Simulation summary

r2SCAN run on chalcopyrite CdSnP2 (space group I-42d), Hg substituting for Cd, 1 in 8 finished: lattice constant a = 5.935 Å, lattice constant c = 11.59 Å, mean distance from the doped site to its 4 nearest neighbours = 2.573 Å, change in volume per atom = -0.024 %
N12 run on Mg₆STe₅ (space group No. 12) finished: volume = 24 Å³ per atom
LDA run on ZnCdGa (space group No. 129) finished: density of states within about 0.4 eV of the Fermi level = 0.343 states/eV per atom
BEEF-vdW run on InGeGaTe₃ (space group No. 42) finished: density of states within about 0.4 eV of the Fermi level = 0.391 states/eV per atom
HSE06 run on Bi2S2Se, sheet finished: electron affinity = 5.2 eV
rev-vdW-DF2 run on Mg₃Ga (space group No. 59), Hg dopant on a Ga site (Hg_Ga), on 1 of 8 sublattice sites (remark: doubtful: it includes the strain energy of another functional's geometry) finished: substitution energy = -0.3 eV
r2SCAN run on VFePt₂ (space group No. 59), (001) face, thickness t = 9.4 Å (remark: doubtful) finished: mean distance to the nearest neighbour = 2.637 Å, distance between the film's outermost nuclei = 7.633 Å, shortest distance between two atoms = 2.609 Å
r2SCAN run on Ti₅Ru₂C₃ (space group No. 166), neutral Ti vacancy (V_Ti) (site 1 of 3), pure-element reservoirs, 40-atom supercell finished: formation energy = 7.6 eV